| Compound | Symmetry | Case | Theory | Result |
|---|---|---|---|---|
| monoclinic Ga2Al4P5Se | Cm | dopants far apart | r2SCAN-L | theoretical widest gap near the Fermi level 1.634 eV; theoretical gap between filled and empty levels 0.000 eV |
| monoclinic Ge3SSeTe | Cm | (010)-oriented surface, 4.0 Å thick | DFT-PBEsol | surface energy 0.27 J/m² |